First-principles data

r2SCAN+rVV10 run on (101) face of alpha-cristobalite SiO2 carrying 4.9 hydroxyls per square nanometre as single silanols, surface O atom (bonded to Si, and to Y of the adsorbate; accepting an H bond from O; 0.3 Å below the adsorbate-free surface's top heavy atom) beside the adsorbed product of the step O-H* + Y(MeCp)3 → O-Y(MeCp)2* + MeCpH, coverage 0.61 per nm² (remark: the product may have lower forms) finished: oxygen–silicon bond length = 1.59 Å, oxygen–yttrium bond distance to the adsorbate = 2.20 Å, H···A hydrogen-bond length (accepted from O) = 2.18 Å